DFT results

We ran PBE0@PBE on Ga3AlN4 in #8 (biaxial ε∥ = +1%, (001) plane) and found that its computed energy band gap is 3.8 eV. Measurements on Al0.25Ga0.75N (alloy, amorphous) find an optical gap of 4.1 eV (film, from transmission cutoff near 300 nm, UV-visible transmission). When Cd4S2SeTe in #8 (uniaxially strained by +1.5% along [010]) is calculated with Stillinger-Weber (force field), the V/N is 28 Å³ per atom.